DFT results

Within MACE-MPA-0 (machine-learned potential), Cu3Co2Zr3 in P-62m is found to have a formation enthalpy of -0.2 eV per atom. Within r2SCAN, Pt7V in I4/mmm is found to have a formation enthalpy of -0.3 eV per atom. Sn4ZnRh2 in R-3m was studied in r2SCAN+D3(BJ)-ATM, where its formation enthalpy equals -0.3 eV per atom. Hf2SiAsTe2 in P-4m2 was studied in PET-OMAD-S (machine-learned potential) (remark: doubtful: it includes the strain energy of another functional's geometry), where its formation enthalpy equals -0.8 eV per atom. Within HSE06, Ga5Zn2Ti5 in C2/m is found to have a formation enthalpy of -0.4 eV per atom. Sn4MnTe2Se3 in Cm was studied in revTPSS (remark: doubtful: it includes the strain energy of another functional's geometry), where its formation enthalpy equals -0.4 eV per atom. Within LDA, Zr2O in P42/mnm (remark: doubtful: it includes the strain energy of another functional's geometry) is found to have a formation enthalpy of -2.1 eV per atom. Ga9Cu2Ca3 in Immm was studied in TM (remark: doubtful: it includes the strain energy of another functional's geometry), where its formation enthalpy equals -0.4 eV per atom. In4P2AsSb in Amm2 was studied in SevenNet-l3i5 (machine-learned potential), where its formation enthalpy equals -0.2 eV per atom. B2NP in Pmc21 was studied in r2SCAN, where its formation enthalpy equals -0.4 eV per atom. BaAuSn in P63/mmc was studied in rev-vdW-DF2 (remark: doubtful: it includes the strain energy of another functional's geometry), where its formation enthalpy equals -0.7 eV per atom. MnFeAl2 in I-4m2 was studied in HSE06 (remark: doubtful: it includes the strain energy of another functional's geometry), where its formation enthalpy equals -0.1 eV per atom. GaNaAs in C2/m was studied in rVV10 (remark: doubtful: it includes the strain energy of another functional's geometry), where its formation enthalpy equals -0.4 eV per atom. Ru7Rh2Pt5 in P3m1 was studied in MACE-MPA-0 (machine-learned potential), where its formation enthalpy equals 0.0 eV per atom. RbKAuAs in Ama2 was studied in LDA (remark: doubtful: it includes the strain energy of another functional's geometry), where its formation enthalpy equals -0.5 eV per atom. Si8C2Sn3Ge3 in C2 was studied in optB88-vdW (remark: doubtful: it includes the strain energy of another functional's geometry), where its formation enthalpy equals 0.3 eV per atom.